Computed values

We ran r2SCAN+U on Cs3Ni2Cl7 (space group Cmmm) and found that its E$_{form}$ is -1.7 eV per atom.
We ran r2SCAN on UAu$_{2}$Bi$_{6}$ (space group P$\bar{3}$m1, No. 164) and found that its E$_{form}$ is -0.1 eV per atom.